DFT results

Pb4S4Se3Sn4Te [Cm, #8] / DFT (PBEsol) / E_mix (ref. PbSnSSe and PbSnSTe, both R-3m): 4.237 meV atom⁻¹